[PBEsol] Ge3Sn3N8 in R-3m: orientationally averaged effective hole mass (harmonic average) = 0.685 m_e
[GLLB-SC] CsCu2Cl3 in Cmcm: orientationally averaged effective hole mass (harmonic average) = 2.982 m_e
[r2SCAN] defect chalcopyrite Ga2ZnS4, +0.5% uniaxial strain along [100]: orientationally averaged effective hole mass (harmonic average) = 0.492 m_e, strain energy = 0.059 meV/atom, uniaxial stress (+ tensile, − compressive) = 0.251 GPa
[r2SCAN] Al2InAsP2 in Cm: orientationally averaged effective hole mass (harmonic average) = 0.291 m_e